Q: What does Boltzmann equation in PET-MAD, on a structure that the potential relaxed and DFT didn't give for Ga3Al5O12 in Cm (temperature: 300)?
A: The mean lattice thermal conductivity at 300 K by the Boltzmann equation in a learned potential is 19.12 W/(m K), the lattice thermal conductivity in its best direction at 300 K by the Boltzmann equation in a learned potential is 28.37 W/(m K), the lattice thermal conductivity in its worst direction at 300 K by the Boltzmann equation in a learned potential is 10.72 W/(m K), the ratio of the best direction's lattice thermal conductivity to the worst's at 300 K by the Boltzmann equation in a learned potential is 2.65, the mean lattice thermal conductivity with one isotope of each element at 300 K by the Boltzmann equation in a learned potential is 19.31 W/(m K) and the share of the lattice thermal conductivity that is tunnelling between modes at 300 K by the Boltzmann equation in a learned potential is 2.44 %.